| formula | symmetry | functional | magnetic moment per atom [μB per atom] |
|---|---|---|---|
| Cu$_{5}$FO$_{4}$ | No. 13 | DFT-r2SCAN | 0.00 |